Calculations on Se substituting for Cu in stannite Cu2HgGeS4 [I-42m] (1 in 8) with HSE yield a computed maximum gap around the Fermi energy of 0.476 eV and a computed HOMO-LUMO gap of 0.000 eV. In the lab, undoped Cu2HgGeS4 (high-temperature orthorhombic, Pmn21) shows a band gap of 1.6 eV. Calculations on Ba3SrFe2O9 [P-3m1] with PBE0 (remark: not the ground state) yield a computed maximum gap around the Fermi energy of 1.914 eV, a computed HOMO-LUMO gap of 1.914 eV and a largest atomic spin magnetic moment of 2.794 μ_B. Calculations on Nb-site Ti in rhombohedral CsNbCl6 [R-3m, No. 166] (1/4 substitution) with r²SCAN yield a computed maximum gap around the Fermi energy of 2.165 eV and a computed HOMO-LUMO gap of 0.000 eV. Calculations on Cu substituting for Mg (site 2 of 2) in Mg3CdO4 [Pmn21] (1 in 12) with r²SCAN yield a computed maximum gap around the Fermi energy of 0.750 eV and a computed HOMO-LUMO gap of 0.750 eV.